With rev-vdW-DF2, we obtain for the band of the C-C stretch of CH bonded to two C and Ru (the lower in wavenumber of 2 such; one mode per cell) at the reacting site after the step RuCp2 → Ru(C5H5)* + C5H5* on p(2×2)-O on Ir(111) at a quarter monolayer in fcc hollows (1.0 nm² per periodic cell) (remark: the product may have lower forms) a mean length of the stretching bonds of 1.434 Å.
Calculations on the band of the symmetric N-C stretch of CH2 bonded to C and N (mixed with the C-C stretch of CH3 bonded to C; rock of CH3 bonded to C; the higher in wavenumber of 2 such; one mode per cell) at the reacting site before the step O-H* + O-SiH2(NEt2)* → (O)2SiH2* + HNEt2 (earlier: SiH2(NEt2)2 binds at O-H and loses NEt2 as HNEt2) on amorphous InGaZnO$_{4}$ slab bearing 6.9 OH per square nanometer of surface (1.2 nm² per periodic cell) with DFT (PBEsol) (remark: one small patch, and a learned potential made the glass) yield a mean length of the stretching bonds of 1.470 Å.